NaTlS (space group P3m1) by PET-OMat-S (machine-learned potential) => bulk modulus B0 8 GPa
trigonal BiSb3Te4I4 (space group No. 156) by rVV10 => bulk modulus B0 25 GPa
LaEr2In (space group P4/mmm) by MACE-MPA-0 (machine-learned potential) => bulk modulus B0 52 GPa
hexagonal PdGa5 (space group No. 189) by DFT-PBEsol => bulk modulus B0 82 GPa